According to the study of a defect (r2SCAN, against HSE06's band edges), an Ag$_{\mathrm{i}}$ center in reidite (zirconium silicate) (I4$_1$/a, No. 88) has a defect's formation energy in mid-gap, under the growth that favours it of 6.86 eV and a mid-gap cost of interstitial Ag from its element of 6.86 eV. At the r2SCAN level, GdZn$_7$TiV$_{15}$O$_{48}$ (P1, No. 1) shows a volume of 11.2 Å³/atom. At the r2SCAN level, CaSb2O6 (P63/mcm) shows a shear modulus of 45 GPa and a Young's modulus of 119 GPa. According to r2SCANh, Y$_4$Bi$_4$PdSn$_7$O$_{28}$ (P1, No. 1) has a formation energy of -2.13 eV/atom. According to r2SCAN, K$_3$Er$_2$RhS$_6$ (10$\bar{1}$) (C2/m, No. 12) has a surface energy of 0.44 J/m2. At the r2SCAN level, TlMg$_7$RhSn$_{15}$O$_{40}$ (Pm, No. 6) shows a bulk modulus of 152 GPa. At the r2SCAN+rVV10 level, Ca$_3$C$_{24}$F$_2$ (P6/mmm, No. 191) shows a formation energy of -0.41 eV/atom. According to r2SCANh, La$_{16}$AuIn$_{15}$O$_{48}$ (P$\bar{1}$, No. 2) has a calculated band gap with spin-orbit coupling of 2.41 eV, a density of 7.28 g/cm³ and an energy above competing phases of 22 meV/atom. According to SCAN, TiIrO$_4$ (Cmmm, No. 65) has a formation energy of -2.10 eV/atom. At the r2SCAN+rVV10 level, ThSnAsN (P$\bar{3}$m1, No. 164) (non-spin-polarized) shows a formation energy of -1.22 eV/atom. According to r2SCAN, C14 HfAl$_2$ has a shear modulus of 101 GPa and a Young's modulus of 240 GPa. At the r2SCAN level, Ho$_2$ScRu$_2$Si$_3$ (Amm2, No. 38) shows a formation energy of -0.93 eV/atom.